Computed values

r2SCAN+rVV10 with HSE06 band edges run on hexagonal PtSn (10-11) deposited on trigonal TiS2 (0001) (remark: this method failed a lab check: a barrier's change between two metals on one substrate) finished: n-type Schottky barrier = 0.28 eV, p-type Schottky barrier = 0.34 eV
r2SCAN+rVV10 with HSE06 band edges run on orthorhombic MoP2 (010) deposited on tetragonal MgGeP2 (110) (remark: this method failed a lab check: a barrier's change between two metals on one substrate) finished: n-type Schottky barrier = 0.94 eV, p-type Schottky barrier = 1.15 eV
r2SCAN+rVV10 with HSE06 band edges run on tetragonal SrNb4O6 (001) deposited on cubic CdTe (100) (remark: this method failed a lab check: a barrier's change between two metals on one substrate) finished: n-type Schottky barrier = 0.36 eV, p-type Schottky barrier = 0.93 eV
r2SCAN+rVV10 with HSE06 band edges run on cubic LaPd3 (111) deposited on hexagonal BN (0001) (remark: this method failed a lab check: a barrier's change between two metals on one substrate) finished: n-type Schottky barrier = 1.61 eV, p-type Schottky barrier = 3.91 eV